DFT results

At the r2SCAN+rVV10 level, Si$_{2}$SeS$_{3}$ (space group Cm) shows a mean Bader charge (Si) of 2.61 e, a mean Bader charge (Se) of -1.15 e and a mean Bader charge (S) of -1.36 e.
According to r²SCAN, Y2IrSn4 (space group Amm2) has a mean Bader charge (Y) of 1.64 e, a mean Bader charge (Ir) of -1.63 e and a mean Bader charge (Sn) of -0.41 e.